DFT results

TcK2CsO4 (I-42m) by DFT (r2SCAN) → mean atomic volume 21 Å^3/atom
RhRuNiNb (Pmmm) by DFT (r2SCAN) → saturation magnetic polarisation Js 0.050 T, spin polarization at the Fermi level 16 %
ZnAuTi2 (P4/mmm) by DFT (r2SCAN) → dip position in the reflection spectrum 570 nm, reflectance at the dip 46 %
Cu2Mg2Ba3P4 (P-3m1) by DFT (r2SCAN) → elastic stiffness C11 112 GPa, elastic stiffness C12 34.3 GPa, elastic stiffness C13 31.9 GPa, elastic stiffness C33 111 GPa, elastic stiffness C44 41.8 GPa, elastic stiffness C14 3.5 GPa